First-principles data

## InH$_{2}$F + H$_{2}$ → InH$_{3}$ + HF protolysis transition state in the gas phase, singlet path
ωB97X-D3(BJ) results
interatomic distance R(In-F) of the cleaving bond: 2.21 Å
bond order (Mayer) of the In–F bond undergoing cleavage: 0.38
breaking-bond distance r(H–H): 1.02 Å
Mayer bond order for the hydrogen–hydrogen bond being cleaved: 0.46
d(In–H) of the forming bond: 1.97 Å
MBO of the forming In–H bond: 0.47

## the gas-phase ligand exchange InH2F + SiH4 → InH3 + SiH3F
ωB97X-D3(BJ) results
length of the reacting In–F bond in the first reactant: 1.96 Å
In–F Mayer bond order in the first reactant (reacting bond): 0.80
Hirshfeld atomic charge on indium in reactant 1: 0.63 e
Si–H bond length (reacting bond, second reactant): 1.48 Å
Mayer bond order of the reacting Si-H bond in the second reactant: 0.96
Hirshfeld partial charge on the Si atom of the second reactant: 0.29 e